{"formula": "gas-phase reaction GaCl3(NH2Me) → GaCl3 + MeNH2", "xc": "ωB97M(2)//PBE0-D3(BJ)", "remark": "this method missed its lab check", "BDE at 298 K [kJ/mol]": 149.0}
{"formula": "gas-phase reaction ZrCp2F2 → ZrCp2F + F", "xc": "ωB97M-V//PBE0-D3(BJ)", "remark": "not checked against measurements", "BDE at 298 K [kJ/mol]": 578.2, "Gibbs free energy change of the reaction at 298 K and 1 bar [kJ/mol]": 532, "Gibbs free energy change of the reaction at 500 K and 1 bar [kJ/mol]": 501, "Gibbs free energy change of the reaction at 700 K and 1 bar [kJ/mol]": 470}
{"formula": "gas-phase reaction AuMe3(py) → AuMe3 + pyridine", "case": "py: pyridine", "xc": "PBE0-D3(BJ)", "remark": "this method missed its lab check", "BDE at 298 K [kJ/mol]": 121.7, "reaction entropy at a temperature of 298 K and a pressure of 1 bar [J/(mol K)]": 183}
{"formula": "gas-phase reaction HfFCl3 → HfCl3 + F", "xc": "ωB97M(2)//PBE0-D3(BJ)", "remark": "not checked against measurements", "BDE at 298 K [kJ/mol]": 655.5}